Simulation summary

Q: What does BEEF-vdW on rev-vdW-DF2 geometries give for an ordered monolayer of the amine C6H7N (R-NH2 → RNH2*, R = phenyl) on bare AlN(10-10) (2.59 molecules per nm², 2 per cell) (remark: not checked against measurements; protons moved, so the layer isn't quite the equation's product)?
A: The SAM formation energy per molecule vs the unfunctionalized surface and gas-phase precursor (negative if exothermic) is -2.68 eV.

Task: estimate the HSE result for the scandium-hydrogen pair (Sc_{Hf}–H_{i}) in HZO in Pc (ordered phase of the alloy, minimum-energy defect configuration at each q) (remark: the supercell may bias an open shell's anisotropy; not checked against measurements).
Answer: change in defect formation energy at -1.5% volumetric strain under hydrostatic deformation, charge state +1, Fermi level at the VBM 42 meV, change in defect formation energy at +1.5% volumetric strain under hydrostatic deformation, charge state +1, Fermi level at the VBM -48 meV, ΔE_form (-2% biaxial strain, (001) plane, q = +1, EF at VBM) 1 meV, ΔE_form (+2% biaxial strain, (001) plane, q = +1, EF at VBM) -31 meV, ΔEf (q = +1, EF = E_VBM) at -1% strain under uniaxial stress along [100] 6 meV and ΔEf (q = +1, EF = E_VBM) at +1% strain under uniaxial stress along [100] -9 meV

Task: estimate the DD-r2SCAN result for the carbon-tellurium pair (C_{Si}–Te_{Si}) in diamond cubic silicon (net magnetization 1 μB (q = +1), 0 μB (q = 0)) (remark: such barriers missed their lab check, and real ones can be far lower).
Answer: activation barrier for capture of an electron at charge +1, Marcus model 0.55 eV and Marcus barrier for hole capture in charge state 0 0.36 eV

Q: What does PBEsol on HSE06 geometries give for copper incorporated on the silicon sublattice (Cu_{Si}) in beta-silicon carbide (3C polytype, charge 0, spin 3/2, about Td symmetry, nucleus: Cu with 4 C at 2.01 Å, part of the defect and with the most spin) (remark: transition-metal guests' couplings missed their lab check; much of the isotropic part may be the PAW potential's error; the orbital term is left out, and may be large)?
A: The isotropic ⁶³Cu HFCC is -69.2 MHz.

Q: What does ωB97M-V/SMD//B3LYP-D4 give for the aqueous cleavage of the Si-C bond of SiF3-CH2SiH3 (a cluster model of SiC or SiCO) by NH2O⁻ (3 further explicit waters, etchant at 1 mol/L, associative path) (remark: this method missed its lab check; no saddle was found, so a constrained structure stands in for it)?
A: The electronic energy of the first transition structure (Si–O formation accompanied by 2 H transfers) measured from the reactants at infinite separation is -4.9 kJ/mol.

Q: What does RPBE at r2SCAN's lattice give for fluorine incorporated on the nitrogen sublattice (F_{N}) in wurtzite gallium(III) nitride in P63mc (q = 0, point group C1)?
A: The mean F–Ga distance (defect F to 2 Ga neighbours) is 1.968 Å.

Task: estimate the rev-vdW-DF2 on r2SCAN+rVV10 geometries result for the reaction Si-C + HCl → Si-Cl + H-C of one molecule with one Si-C bond in hydrogen-free a-SiOC containing 9 at.% carbon (Si42C10O64 cell) (cleavage of one 1.97 Å bond chosen for a low-lying transition state, between an attacked Si bonded to 2 O and 2 C and a leaving C bonded to 4 Si at 84°, 104° and 129° to the cleaved bond) (remark: barely checked against measurements; the glass is a bond-switching model; probably about 0.2 eV too low, to judge by coupled cluster on molecules).
Answer: barrier height ΔE‡ relative to the infinitely separated molecule and glass 1.19 eV and activation energy Ea from the lowest-energy pre-reaction state at the bond 1.46 eV

Task: estimate the transition-state theory on r2SCAN+rVV10 result for a single Ni atom adsorbed on Mo(110) at a biaxial strain of −3% (remark: not checked against measurements).
Answer: k_hop per path along the easiest direction (T = 25 °C) 97000 s⁻¹, k_hop per path along the easiest direction (T = 100 °C) 2.8e+06 s⁻¹, k_hop per path along the easiest direction (T = 250 °C) 1.3e+08 s⁻¹ and k_hop per path along the easiest direction (T = 400 °C) 1.1e+09 s⁻¹

Task: estimate the optB86b-vdW on r2SCAN geometries result for tin diffusing by the vacancy mechanism in rhenium in P63/mmc (occupying the Re lattice site, associated with a missing Re atom) (remark: not checked against measurements).
Answer: migration barrier within the (001) plane 1.96 eV, upper bound on the 3D migration barrier 2.02 eV, highest saddle-point energy for solute jumps, relative to the most stable solute–vacancy pair 0.99 eV and solute–vacancy binding energy (positive = attractive) 0.56 eV

Q: What does LAK on r2SCAN geometries give for an H atom (of a hydroxyl; nearest O at 0.978 and 2.08 Å; its O has Ga at 1.88 Å (which has 4 O), In at 2.22 Å (5 O)) at interstitial H (charge +1; as a hydroxyl; nearest metals Ga at 2.3 Å, Zn at 2.5 Å, In at 2.6 Å, Ga at 3.0 Å and In at 3.2 Å) in amorphous indium gallium zinc oxide with an atomic ratio of In:Ga:Zn = 2:3:1 (remark: such values missed their lab check, which had only other elements; a learned potential made the glass)?
A: The C_Q(²H) is 0.259 MHz and the quadrupolar asymmetry parameter ηQ is 0.11.

Task: estimate the r2SCAN ΔSCF on r2SCAN+rVV10 geometries result for a surface C atom (bonded to 2 H and Si, and to C of the adsorbate; 0.5 Å below the adsorbate-free surface's top heavy atom) beside reacted CF2 (turned into CHF2 (with H from the slab, on C)) on α-cristobalite SiO2(101) with a surface Si–CH3 density of 4.9 nm⁻² (at a coverage of 0.61/nm²) (remark: its lab check passed, but had no case like this; other products may be lower).
Answer: C 1s binding energy (referenced to the vacuum level of the adsorbate-free surface, calibrated to one measured line) 289.55 eV

Task: estimate the LAK on r2SCAN geometries result for a Zn atom (bonded to 3 O and 1 H; to 4 O without the defect; 1.67 Å from the defect) at an O vacancy holding one H (charge +1; as H on metal; the missing O was bonded to 1 Ga and 2 Zn; nearest metals Zn at 1.7 Å, Zn at 2.0 Å, Ga at 2.9 Å, Ga at 3.0 Å and Ga at 3.4 Å) in amorphous Ga-Zn oxide (Ga:Zn = 1:1) (remark: such values missed their lab check; a learned potential made the glass).
Answer: nuclear quadrupole coupling constant C_Q of ⁶⁷Zn 26.2 MHz

Q: What does r2SCAN+rVV10 give for a single Mn adatom on bare NiAl(110) (remark: this method missed its lab check on metal adatoms)?
A: The adatom binding energy relative to the free atom (negative = bound) is -2.917 eV.

Q: What does LAK on r2SCAN geometries give for an O atom (bonded to 2 In and 1 Ga; 3.17 Å from the defect) at interstitial H (charge +1; as a hydroxyl; nearest metals Ga at 2.2 Å, Ga at 2.4 Å, Zn at 2.5 Å, In at 3.0 Å and In at 3.0 Å) in amorphous indium gallium zinc oxide with an atomic ratio of In:Ga:Zn = 3:2:1 (remark: such values missed their lab check; a learned potential made the glass)?
A: The oxygen-17 quadrupolar coupling C_Q is 3.52 MHz.

Task: estimate the HSE06 ΔSCF on r2SCAN+rVV10 geometries result for a Hf atom (bonded to 4 I, and to Ge of the surface) of intact adsorbed HfI4 on bare Ge(100), with buckled dimers (p(2×2)) (coverage 0.78 per nm²) (remark: its lab check passed, but had no case like this; its calibration, in a metal, may not carry over; less sure, as electrons probably drifted into a level that the hole pulls down; less sure for a transition metal in a compound).
Answer: Hf 4f7/2 binding energy (referenced to the vacuum level of the adsorbate-free surface, calibrated to one measured line) 21.52 eV

Q: What does r2SCAN+rVV10 on r2SCAN geometries give for (100) cleavage of cadmium selenide in F-43m (complementary Se- and Cd-terminated surfaces, initial interplanar distance 1.53 Å at the cleavage plane) (remark: not checked against measurements)?
A: The ideal cleavage strength (rigid separation, estimated at the opening where the r2SCAN stress peaks) is 16.6 GPa.